Within LAK, a neutral Cr antisite on the Mo site in W₂MoCrN₄ (P3m1) (supercell of 32 atoms) is found to have an average DOS within approximately ±0.4 eV of the Fermi level of 0.373 states/eV per atom, a spin polarization ratio near the Fermi energy of -4.80 %, a total spin moment per cell of 11.85 Bohr magnetons and a largest local spin magnetic moment μ_spin of 2.610 Bohr magnetons.
Within DFT-PBEsol, neutral H at an interstitial site in w-BN (supercell of 36 atoms) is found to have a calculated largest spacing between adjacent energy levels near the Fermi level of 3.175 eV and a calculated gap between the highest occupied and lowest unoccupied levels of 0.977 eV. When undoped BN (hexagonal, P63/mmc) is measured, the band gap is 5.9 eV.